With PBEsol0, we obtain for Zr<sub>2</sub>PtS<sub>6</sub> (space group P-3m1, no. 164) a calculated largest spacing between adjacent energy levels near the Fermi level of 1.792 eV and a calculated highest occupied to lowest unoccupied eigenvalue gap of 1.792 eV. Calculations on 2H-carborundum (space group P6<sub>3</sub>mc, no. 186) with HSE06 yield a calculated largest spacing between adjacent energy levels near the Fermi level of 3.164 eV and a calculated highest occupied to lowest unoccupied eigenvalue gap of 3.164 eV. As measured, it has a band gap of 3.33 eV (2H, indirect, exciton gap). With HSE06, we obtain for K2MnSe2 (space group Ibam) (remark: not the ground state) a calculated largest spacing between adjacent energy levels near the Fermi level of 2.589 eV, a calculated highest occupied to lowest unoccupied eigenvalue gap of 2.589 eV and a max. atomic spin moment m<sub>s</sub> of 4.512 μB. Calculations on a Ti atom occupying an In lattice site in Cu<sub>2</sub>InAlS<sub>2</sub>Se<sub>2</sub> (space group P1, no. 1) (substituted fraction x = 1/4) with vdW-DF-C09 (remark: doubtful) yield a calculated largest spacing between adjacent energy levels near the Fermi level of 0.743 eV. With HISS, we obtain for an Ir atom occupying a Cu lattice site in stannite copper zinc tin selenide (substituted fraction x = 1/8) (remark: doubtful: the moment doesn't fit the electron count, so bands are partly filled on this k-mesh) a calculated largest spacing between adjacent energy levels near the Fermi level of 0.537 eV, a calculated highest occupied to lowest unoccupied eigenvalue gap of 0.000 eV, a net spin magnetisation per cell of 2.25 μB and a max. atomic spin moment m<sub>s</sub> of 1.420 μB. Measurements on undoped Cu2ZnSnSe4 (kesterite, I-4) find a band gap of 1.05 eV (direct, at zone centre, diffuse reflectance and transmission). Calculations on a neutral O vacancy (site 1 of 3) in La2Ti2O7 (space group C2/m) (33-atom cell) with r²SCAN yield a calculated largest spacing between adjacent energy levels near the Fermi level of 2.493 eV and a calculated highest occupied to lowest unoccupied eigenvalue gap of 1.804 eV. Measurements on undoped La2Ti2O7 (P21) find an optical gap of 4.0 eV. Calculations on neutral Mn on the Ca site in a sheet of Ca<sub>2</sub>MnI<sub>6</sub> (36-site supercell) with HISS yield a calculated largest spacing between adjacent energy levels near the Fermi level of 4.740 eV, a calculated highest occupied to lowest unoccupied eigenvalue gap of 4.740 eV, a net spin magnetisation per cell of 25 μB and a max. atomic spin moment m<sub>s</sub> of 4.771 μB. Calculations on a neutral Ge-site vacancy in SnHfGe<sub>2</sub>O<sub>7</sub> (space group C2, no. 5) (33-site supercell) with HSE06 yield a calculated largest spacing between adjacent energy levels near the Fermi level of 3.025 eV and a calculated highest occupied to lowest unoccupied eigenvalue gap of 3.025 eV. Calculations on As substituting for O (next to 4 Sc) in ScO2 (space group C2/m) (1 in 16) with LDA (remark: doubtful) yield a calculated largest spacing between adjacent energy levels near the Fermi level of 1.331 eV. Calculations on neutral P on the Sb site in B<sub>4</sub>PAs<sub>2</sub>Sb (space group Cm, no. 8) (48-site supercell) with LDA yield a calculated largest spacing between adjacent energy levels near the Fermi level of 0.941 eV and a calculated highest occupied to lowest unoccupied eigenvalue gap of 0.941 eV. With r²SCAN, we obtain for a Cl atom occupying an O lattice site (site 1 of 7) in Y<sub>3</sub>TaO<sub>7</sub> (space group P-1, no. 2) (substituted fraction x = 1/28) a calculated largest spacing between adjacent energy levels near the Fermi level of 3.547 eV and a calculated highest occupied to lowest unoccupied eigenvalue gap of 0.906 eV. With rev-vdW-DF2+SOC, we obtain for a P atom occupying a Te lattice site in La<sub>2</sub>TeH<sub>4</sub> (space group R-3m, no. 166) (with 14.3% phosphorus) a calculated largest spacing between adjacent energy levels near the Fermi level of 1.680 eV and a calculated highest occupied to lowest unoccupied eigenvalue gap of 0.000 eV. With HSE06, we obtain for a Nb atom occupying a Zr lattice site in ZrTiNi<sub>2</sub>Ge<sub>2</sub> (space group R3m, no. 160) (substituted fraction x = 1/4) a calculated largest spacing between adjacent energy levels near the Fermi level of 0.790 eV and a calculated highest occupied to lowest unoccupied eigenvalue gap of 0.000 eV. Calculations on a Ge atom occupying a Pb lattice site in pyrite-type plumbic oxide (with 25% germanium) with r2SCAN+rVV10+SOC yield a calculated largest spacing between adjacent energy levels near the Fermi level of 1.458 eV and a calculated highest occupied to lowest unoccupied eigenvalue gap of 0.028 eV. When undoped PbO2 (β, P42/mnm) is measured, the optical gap is 1.7 eV. With HLE16, we obtain for CdZn<sub>5</sub>S<sub>5</sub>Se (space group R3, no. 146) a calculated largest spacing between adjacent energy levels near the Fermi level of 3.237 eV and a calculated highest occupied to lowest unoccupied eigenvalue gap of 3.237 eV. With r²SCAN, we obtain for In<sub>3</sub>Al<sub>2</sub>NP<sub>4</sub> (space group Cm, no. 8) a calculated largest spacing between adjacent energy levels near the Fermi level of 0.464 eV and a calculated highest occupied to lowest unoccupied eigenvalue gap of 0.464 eV.